Y₄CoNi₂Ga [Pmm2, No. 25] / AM05 / density of states within about 0.4 eV of the Fermi energy 0.874 states/eV per atom
(010)-oriented Ti₂N₂S surface [Cmc2₁, No. 36], film thickness 5.9 Å / optB88-vdW / IP 5.5 eV
V₄MnAl [P4/mmm, No. 123] / MS-B86bl (remark: doubtful: it includes the strain energy of another functional's geometry) / ΔEf -0.1 eV/atom
TaNb₃Ir₅ [Imm2, No. 44] / r²SCAN+SOC (remark: doubtful: it includes the strain energy of another functional's geometry) / enthalpy of mixing ΔH_mix from the I4/mmm end members Ta₄Ir₅ and Nb₄Ir₅ -1.886 meV per atom
(100)-oriented ScNb₂B₄ surface [Immm, No. 71], film thickness 7.8 Å / HSE06 / E_vac − EF 3.9 eV
Ti2SiAsTe2 [P-4m2], sheet, 3 layers / r²SCAN-L / calculated bandgap energy 0.0 eV
Mo2S3Te [Pmc21], sheet, 1 layer / sX-LDA / calculated bandgap energy 1.7 eV
TiCoSi [P4/nmm], neutral Co-on-Si antisite, 24-atom cell / r²SCAN / average nearest-neighbor outward relaxation at the defect site -0.039 Å / maximum atomic displacement in the host lattice 0.165 Å
HfZrCTe [P-3m1], neutral Te-on-Hf antisite, 32-atom cell / optB88-vdW / density of states within about 0.4 eV of the Fermi energy 0.290 states/eV per atom
(110)-oriented Cu₂HgSiS₂Se₂ surface [Fmm2, No. 42], film thickness 11.1 Å / HSE06 / E_vac − E_CBM 5.2 eV
Mg₃BeC₂ [Pn3̄m, No. 224] / r²SCAN (remark: doubtful) / directionally averaged hole effective mass (harmonic mean) 0.375 m_e
ScPt₆Al [P4/mmm, No. 123], Pt_Al⁰, 32-site supercell, all Δμ = 0 relative to the elemental phases / PBEsol / formation energy E_f 3.5 eV